Computed values

Task: estimate the PBEsol ΔSCF on r2SCAN+rVV10 geometries result for a surface Ga atom (bonded to 3 O, and to Cl of the adsorbate; 0.2 Å below the adsorbate-free surface's top heavy atom) beside reacted HCl (split into Cl (on Ga) and H (on O)) on clean β-Ga2O3(010) surface (coverage 0.73 per nm²) (remark: its lab check passed, but had no case like this; the surface is metastable, as it has a lower form; its calibration, in a metal, may not carry over; other products may be lower).
Answer: Ga 2p3/2 BE (vs. E_vac of the adsorbate-free surface, one-point calibration to experiment) 1122.94 eV